SrAl2Te4 in No. 66 was studied in r²SCAN, where its calculated largest eigenvalue gap in the neighborhood of the Fermi level equals 1.952 eV and its calculated energy of the lowest unoccupied state relative to the highest occupied state equals 1.952 eV.

Within HSE06, a neutral V_S center (site 4 of 5) in MgZn5S5Se in No. 160 (36-atom cell) is found to have a calculated largest eigenvalue gap in the neighborhood of the Fermi level of 2.565 eV and a calculated energy of the lowest unoccupied state relative to the highest occupied state of 2.565 eV.

Within vdW-DF, a neutral v_V center in K2BaMnV2O8 in No. 164 (28-atom cell) is found to have a calculated largest eigenvalue gap in the neighborhood of the Fermi level of 0.776 eV and a calculated energy of the lowest unoccupied state relative to the highest occupied state of 0.000 eV.

A Zr_Y center in KYIn2Cl6 in No. 146 (1 in 4) was studied in DD-r2SCANH (remark: doubtful), where its calculated largest eigenvalue gap in the neighborhood of the Fermi level equals 3.233 eV.

Measurements on undoped BaTiO3 (tetragonal, P4mm) find a band gap of 3.3 eV. A Sc_Ti center in tetragonal perovskite barium titanium oxide (1 in 8) was studied in revM06, where its calculated largest eigenvalue gap in the neighborhood of the Fermi level equals 4.441 eV and its calculated energy of the lowest unoccupied state relative to the highest occupied state equals 0.000 eV.

Within HSE06, Hg3Zn5S3Se5 in P3m1 is found to have a calculated largest eigenvalue gap in the neighborhood of the Fermi level of 0.883 eV and a calculated energy of the lowest unoccupied state relative to the highest occupied state of 0.883 eV.

A Cd_Zn center in CsZn4P3 in No. 123 (1 in 16) was studied in CAM-B3LYP, where its calculated largest eigenvalue gap in the neighborhood of the Fermi level equals 3.409 eV and its calculated energy of the lowest unoccupied state relative to the highest occupied state equals 3.409 eV.

Within DD-PBE0, a P_N center in Hf2N2O in No. 139 (1 in 10) is found to have a calculated largest eigenvalue gap in the neighborhood of the Fermi level of 2.591 eV and a calculated energy of the lowest unoccupied state relative to the highest occupied state of 2.591 eV.

Experimentally, undoped YN (Fm-3m) has a band gap of 1.5 eV. Within HSE06, an Au_Y center in B1 yttrium mononitride (1 in 16) is found to have a calculated largest eigenvalue gap in the neighborhood of the Fermi level of 0.614 eV and a calculated energy of the lowest unoccupied state relative to the highest occupied state of 0.000 eV.

Within HSE06, As substituting for S (site 2 of 3) in Mg2Cd3S3Se2 in Imm2 (1 in 9) is found to have a calculated largest eigenvalue gap in the neighborhood of the Fermi level of 1.089 eV, a calculated energy of the lowest unoccupied state relative to the highest occupied state of 0.796 eV, a net spin magnetic moment per cell of 1 μ_B and a largest single-site spin moment (m_max) of 0.429 μ_B.

Within PBEsol, a Cd_Cu center in Cs5CuO2Te in No. 123 (1 in 4) (remark: doubtful: the moment doesn't fit the electron count, so bands are partly filled on this k-mesh) is found to have a calculated largest eigenvalue gap in the neighborhood of the Fermi level of 0.356 eV and a calculated energy of the lowest unoccupied state relative to the highest occupied state of 0.000 eV.

A neutral O interstitial in Ra2LuSbO6 in Fm-3m (30-atom cell) was studied in PBEsol, where its calculated largest eigenvalue gap in the neighborhood of the Fermi level equals 1.022 eV and its calculated energy of the lowest unoccupied state relative to the highest occupied state equals 0.643 eV.

A Te_S center in ordered Hg0.5Zn0.5C2N2S2 in No. 1 (1 in 8) was studied in HSE06, where its calculated largest eigenvalue gap in the neighborhood of the Fermi level equals 3.221 eV and its calculated energy of the lowest unoccupied state relative to the highest occupied state equals 3.221 eV.

Within B1WC, Te substituting for I (3-fold site) in SrI2 in Pbca (1 in 16) is found to have a calculated largest eigenvalue gap in the neighborhood of the Fermi level of 2.519 eV, a calculated energy of the lowest unoccupied state relative to the highest occupied state of 1.592 eV and a net spin magnetic moment per cell of 1 μ_B.

Measurements on undoped Ca2SnS4 (orthorhombic) find a band gap of 2.32 eV. Within HSE06, a neutral Sn_Ca center (5-fold site) in Ca2SnS4 in No. 40 (28-atom cell) is found to have a calculated largest eigenvalue gap in the neighborhood of the Fermi level of 2.955 eV and a calculated energy of the lowest unoccupied state relative to the highest occupied state of 2.955 eV.

A neutral F interstitial in CaAgAsO4 in I-4 (28-atom cell) was studied in HSE06, where its calculated largest eigenvalue gap in the neighborhood of the Fermi level equals 2.171 eV, its calculated energy of the lowest unoccupied state relative to the highest occupied state equals 1.436 eV, its net spin magnetic moment per cell equals 1 μ_B and its largest single-site spin moment (m_max) equals 0.503 μ_B.